First-principles data

Task: estimate the r²SCAN+SOC result for holes in P2S7 (space group P21/c).
Answer: 300 K Seebeck coefficient when doped to 1e+18 carriers per cubic centimeter 609 μV K⁻¹, 300 K Seebeck coefficient when doped to 1e+19 carriers per cubic centimeter 411 μV K⁻¹, 300 K Seebeck coefficient when doped to 1e+20 carriers per cubic centimeter 216 μV K⁻¹ and 300 K Seebeck coefficient when doped to 1e+21 carriers per cubic centimeter 40 μV K⁻¹

Task: estimate the HSE06+SOC result for holes in AgIn2AsTe2 (space group I-4m2).
Answer: 300 K Seebeck coefficient when doped to 1e+18 carriers per cubic centimeter 353 μV K⁻¹, 300 K Seebeck coefficient when doped to 1e+19 carriers per cubic centimeter 198 μV K⁻¹, 300 K Seebeck coefficient when doped to 1e+20 carriers per cubic centimeter 100 μV K⁻¹ and 300 K Seebeck coefficient when doped to 1e+21 carriers per cubic centimeter 40 μV K⁻¹